First-principles data

When a Ga atom (bonded to 5 O; 3.77 Å from the defect) at an O vacancy holding one H (charge -1; as H on metal; the missing O was bonded to 2 In, 1 Ga and 1 Zn; nearest metals In at 2.0 Å, In at 2.2 Å, Ga at 2.2 Å, Zn at 2.3 Å and Ga at 3.5 Å) in non-crystalline In–Ga–Zn oxide with [In]:[Ga]:[Zn] = 1:3:2 is calculated with LAK on r²SCAN geometries (remark: such values missed their lab check; a learned potential made the glass; metals trap two of the electrons, and in HSE06 such forms are almost never as stable as charge +1), the ⁷¹Ga NMR quadrupolar coupling parameter C_Q is 22.9 MHz.

We ran LAK on r²SCAN geometries on a Ga atom (bonded to 5 O; 3.53 Å from the defect) at an O vacancy holding one H (charge -1; as H on metal; the missing O was bonded to 3 In; nearest metals In at 1.6 Å, In at 2.1 Å, In at 2.2 Å, Ga at 2.9 Å and Ga at 3.5 Å) in amorphous InGaZnO4 (cooled at 3 K/ps) (remark: such values missed their lab check; a learned potential made the glass; metals trap two of the electrons, and in HSE06 such forms are almost never as stable as charge +1) and found that its ⁷¹Ga NMR quadrupolar coupling parameter C_Q is -11.9 MHz.

When a Ga atom (bonded to 4 O; 3.95 Å from the defect) at an O vacancy holding two H (charge +2; as one H on metal and a hydroxyl; the missing O was bonded to 1 In and 3 Zn; nearest metals Zn at 1.7 Å, Zn at 2.2 Å, Zn at 2.2 Å, In at 2.5 Å and Zn at 3.0 Å) in non-crystalline In–Ga–Zn oxide with [In]:[Ga]:[Zn] = 2:1:3 is calculated with HSE06 on r²SCAN geometries (remark: such values missed their lab check; a learned potential made the glass), the ⁷¹Ga NMR quadrupolar coupling parameter C_Q is 20.9 MHz.

We ran LAK on r²SCAN geometries on a Ga atom (bonded to 4 O at 1.81 to 1.87 Å) in non-crystalline In–Ga–Zn oxide with [In]:[Ga]:[Zn] = 1:1:2 (undefected host, quenched structure no. 1) (remark: such values missed their lab check; a learned potential made the glass) and found that its ⁷¹Ga NMR quadrupolar coupling parameter C_Q is -10.3 MHz.

When a Ga atom (bonded to 4 O; to 5 O without the defect; 3.48 Å from the defect) at an O vacancy (charge +2; the missing O was bonded to 3 Ga; nearest metals Ga at 2.4 Å, Ga at 2.5 Å, Ga at 2.6 Å, Ga at 2.8 Å and Zn at 3.0 Å) in amorphous Ga-Zn oxide (Ga:Zn = 2:1) is calculated with LAK on r²SCAN geometries (remark: such values missed their lab check; a learned potential made the glass; includes a lasting rearrangement of the glass), the ⁷¹Ga NMR quadrupolar coupling parameter C_Q is 19.4 MHz.

We ran LAK on r²SCAN geometries on a Ga atom (bonded to 5 O at 1.84 to 2.12 Å) in amorphous In-Ga-Zn oxide (In:Ga:Zn = 5:1:6) (defect-free, quenched sample 1) (remark: such values missed their lab check; a learned potential made the glass) and found that its ⁷¹Ga NMR quadrupolar coupling parameter C_Q is -22.6 MHz.

When a Ga atom (bonded to 4 O and 1 H; to 4 O without the defect; 1.76 Å from the defect) at an O vacancy holding one H (charge -1; as H on metal; the missing O was bonded to 1 In, 1 Ga and 2 Zn; nearest metals Zn at 1.6 Å, In at 2.0 Å, In at 2.2 Å, Zn at 2.3 Å and Ga at 3.0 Å) in non-crystalline In–Ga–Zn oxide with [In]:[Ga]:[Zn] = 4:2:3 is calculated with LAK on r²SCAN geometries (remark: such values missed their lab check; a learned potential made the glass; it may ionize in a larger cell; metals trap two of the electrons, and in HSE06 such forms are almost never as stable as charge +1), the ⁷¹Ga NMR quadrupolar coupling parameter C_Q is 9.9 MHz.

When a Ga atom (neighbours O at 1.86, 1.86 and 1.88 Å; H at 1.60 Å; nearest metal Ga at 3.02 Å; 1.6 Å from the defect) at an O vacancy holding two H (charge 0; as two H on metals; the missing O was bonded to 3 Ga; nearest metals Ga at 1.8 Å, Ga at 2.0 Å, Ga at 2.4 Å, Ga at 2.8 Å and Zn at 3.2 Å) in non-crystalline In–Ga–Zn oxide with [In]:[Ga]:[Zn] = 1:4:1 is calculated with HSE06 on r²SCAN geometries (remark: such values missed their lab check; a learned potential made the glass), the ⁷¹Ga NMR quadrupolar coupling parameter C_Q is 18.8 MHz and the electric field gradient asymmetry parameter is 0.79.